Computed values

AlAs (F-43m, no. 216), Al-site B at the 30° As-core Shockley partial, Burgers vector 1/6⟨112⟩, line along ⟨110⟩, glide plane (111), core structure: glide set, with its core atoms paired along the line, one defect per 16.1 Å of line by HSE06 on r²SCAN geometries (remark: the same calculation in r2SCAN missed its lab check in Si) → dislocation binding energy of the defect with charge 0, positive if attractive 0.32 eV
otherwise H-covered Si(110), band of the antisymmetric Si-H stretch of SiH3 bonded to Si (one mode per cell) at the reacting site after the step Si2H6(g) → SiH3* + SiH3* (at two bonded surface atoms (bare Si and bare Ge)), 1.3 nm² cell by DFT (PBEsol) (remark: not checked against measurements; the product may have lower forms) → infrared intensity I<sub>⊥</sub> (per cell, field perpendicular to the surface plane) 6.2 km/mol
individual In atom on the (110) surface of Rh by r²SCAN+rVV10 (remark: this method missed its lab check on barriers; the slab's magnetism may be an artefact) → lowest hopping diffusion barrier 0.304 eV, adatom migration barrier for hopping in the second most favorable direction 1.037 eV, barrier for replacement of a surface-layer atom by the adatom (exchange process) 0.717 eV
α-quartz SiO<sub>2</sub>(0001) with a silanol number of 9.7 OH/nm² (all geminal), etch step (*O)SiF3 + CH3F(g) → *OCH3 + SiF4(g) (CH3F breaking the last Si-O back bond; once the site has reacted with 1 HF), 1.44 nm² surface cell by HSE06-D3(BJ)//r²SCAN+rVV10 (remark: not checked against measurements; a better way to the gas may need less; other bonds change too) → desorption energy of the gas-phase product 0.26 eV